DFT results

At the PET-OMAD-S+D3(BJ) (machine-learned potential) level, wurtzite InP (P63mc) shows a softest optical mode frequency at q = 0 (negative if unstable) of 50.31 cm⁻¹.
According to HSE06@PBE, monoclinic ordered Ge1.5Si1.5N4 (C2) ((010) plane strained biaxially by -1.2%) has a calculated energy gap of 4.3 eV.
According to MACE-MPA-0 (machine-learned potential), rhombohedral ScInO3 (R3c) has a formation energy per atom of -2.7 eV/atom.
Experimentally, unstrained WO3 (P21/c) has an electron mass of 0.9 m_e (298 K, approximate value). At the r²SCAN level, cubic WO3 (Pm-3m) ((001) plane strained biaxially by -1%) (remark: doubtful) shows an average electron effective mass of 0.26 mₑ.